First-principles data

formula & symmetry & case & functional & remark & result & observed \\
\hline
orthorhombic Hf2Sr3O7 & #68 & - & r2SCAN & - & depth of the self-trapped electron's level 1.80 eV; electron self-trapping energy 0.49 eV; depth of the level of an electron self-trapped on Sr 1.80 eV & - \\
tetragonal Ag2BaGeS4 & #121 & - & r2SCAN & - & density 4.85 g/cm³; energy above competing phases -33 meV/atom; cohesive energy 3.85 eV/atom & density 4.93 g/cm³ (tetragonal, calculated from X-ray cell) \\
Cs8AgCu16V7Se32 & P1 & - & r2SCAN+rVV10 & - & energy of formation -0.8 eV per atom & - \\
hexagonal AlMgLa3S7 & #173 & - & r2SCAN & - & bulk modulus 59 GPa & - \\
orthorhombic WO3 & #57 & - & HSE06 & - & density 6.94 g/cm³ & WO3 (P21/c): density 7.27 g/cm³ \\
triclinic Bi23Ge2SbO40 & #1 & - & r2SCANh & - & volume 16 Å³ per atom & - \\
cubic RhCr3N & #221 & - & PBEsol & - & energy of formation -0.3 eV per atom & - \\
orthorhombic ReNb & #65 & Ru at infinite dilution & r2SCAN & - & heat of solution of Ru 0.33 eV; heat of solution of Ru at saturation 1.11 eV; change of volume by one atom of Ru -0.8 Å³ & - \\
hexagonal InCuTi & #194 & - & r2SCAN & - & net moment 0.0 μB per atom & - \\
ZrPt8 & I4/mmm & - & r2SCAN+rVV10 & - & shear modulus 90 GPa; Young's modulus 244 GPa & - \\
hexagonal Ta7BiO19 & #188 & As interstitial defect & r2SCAN, against HSE06's band edges & - & defect's donor level, below the conduction-band bottom 1.12 eV; defect's acceptor level, above the valence-band top 3.29 eV; defect's deepest level, from the nearer band edge 1.83 eV & - \\
monoclinic CaTeO3 & #4 & - & HSE06 & - & energy of formation -2.0 eV per atom & CaTeO3 (phase not stated): formation enthalpy -1123 kJ/mol, or -2.328 eV/atom \\
orthorhombic TaCu3Se2S2 & #35 & - & HSE06+D3 & - & calculated least direct gap 3.11 eV; calculated band gap with spin-orbit coupling 2.53 eV; density 5.94 g/cm³; energy above competing phases 0 meV/atom & - \\
rhombohedral In4CdAs4S & #160 & start: HSE06 & G0W0@HSE06 & - & least direct gap by G0W0 from HSE06 0.59 eV; excess of the least direct gap over the band gap by G0W0 from HSE06 0.00 eV & - \\
monoclinic InPt11Ge24 & #10 & - & r2SCAN & - & net moment 0.0 μB per atom & - \\
LaTiSbO6 & P312 & - & HSEsol & - & energy of formation -2.8 eV per atom & - \\
LiCdBO3 & P-1 & - & DD-RSH-CAM with spin-orbit coupling & - & calculated excess of the least direct gap over the band gap by DD-RSH-CAM 0.00 eV & - \\
cubic W4ZrHf (311) & #216 & - & r2SCAN & on the second side of (311), with the saddle 0.63 eV below the gas & barrier to splitting gaseous H2 in r2SCAN 0 eV & - \\
tetragonal CdHgSe2 & #115 & - & QSGW with the vertex & - & band gap by QSGW with the vertex 1.01 eV; least direct gap by QSGW with the vertex 1.01 eV & - \\
monoclinic PdFe3As8 (110) & #10 & - & RPBE & - & adsorption energy of H by RPBE -0.11 eV; adsorption energy of OH by RPBE 0.20 eV; adsorption energy of H less that of OH by RPBE -0.31 eV & - \\
hexagonal Ti3GeN2 (20-21) & #194 & - & PBEsol & - & surface energy 1.8 J/m² & - \\
Ag2BeSnSe4 & I-4 & - & DD-r2SCANH with spin-orbit coupling & - & excess of the least direct gap over the band gap by DD-r2SCANH 0.00 eV & - \\
orthorhombic AuSmAs2 & #62 & - & r2SCAN & - & energy of formation -0.9 eV per atom & - \\
triclinic TiGe4O10 & #2 & - & HSE06 & - & calculated band gap 3.7 eV & - \\
Ba3ZrIr2O9 & P63/mmc & - & r2SCAN & - & energy of formation -2.4 eV per atom & - \\
monoclinic SnGe4O9 & #5 & - & G0W0@r2SCAN & - & calculated excess of the least direct gap over the band gap by G0W0, before the exciton 0.11 eV & - \\
tetragonal Be3Co4Ta & #123 & - & r2SCAN & - & volume 10 Å³ per atom & - \\
tetragonal ScY4N4 & #87 & - & r2SCAN & - & density 5.32 g/cm³; energy above competing phases 63 meV/atom; cohesive energy 6.13 eV/atom; states at Fermi level 0.20 per eV per atom & - \\
cubic In2Ca3Ge3O12 & #230 & - & r2SCAN & - & volume 13 Å³ per atom & - \\
wurtzite-stannite HgAg2GeS4 (010) & - & - & r2SCAN & - & ionization potential 5.6 eV & - \\
hexagonal NaSiP & #186 & - & r2SCAN+rVV10 & - & net moment 0.0 μB per atom & - \\
rhombohedral NbTeSe & #160 & - & r2SCAN+D4 & - & energy of formation -0.8 eV per atom & - \\